Simulation summary

[LAK on r2SCAN geometries] reduced-density amorphous InGaZnO4 (ρ = 4.75 g cm⁻³), Ga atom (bonded to 4 O at 1.81 to 1.88 Å), defect-free, melt-quenched sample 3 (remark: such values missed their lab check; a learned potential made the glass; the sign means little, as η is near 1): quadrupole interaction constant C_Q of the ⁷¹Ga nucleus = -8.9 MHz